We ran hybrid DFT (HSE06) on Ag1 As1 Ca1 O4 [I-4] and found that its computed VBM–CBM gap is 3.33 eV.